At the LDA level, tetragonal AgCuMgSiSe4 (space group I-4) shows an E_f of -0.47 eV atom⁻¹.

According to r2SCAN, ZrTiTa10 (space group C2/m) has a DOS within ~0.4 eV of E_F of 1.343 states/eV per atom, a VRH shear modulus G of 55.42 GPa, a VRH Young's modulus of 150.7 GPa, a maximum zone-centre vibrational frequency of the computational cell of 188.2 cm-1, a TiTa5–ZrTa5 mixing energy (Cmmm endmembers as reference) of 4.757 meV per atom and a polycrystalline Poisson's ratio ν (Hill average) of 0.359.

At the SevenNet-l3i5 (machine-learned potential) level, triclinic Ag2ScGaSSe3 (space group P1) shows a mean atomic volume of 26.3 Å3/atom.

At the rVV10 level, orthorhombic germanium(IV) oxide (space group Ibam) (under an applied pressure of 6 GPa) (remark: doubtful: it relaxed to a cell whose proportions differ from the given one's by over 8%) shows a wavenumber of the lowest-lying optical phonon at the Brillouin zone centre (negative if imaginary) of 131.7 cm-1.